Compound; Space group; Theory; Density of states within about 0.4 eV of the Fermi level [states/eV per atom]
In₈Mg₃Ca₃; C2/m, no. 12; HLE17; 0.373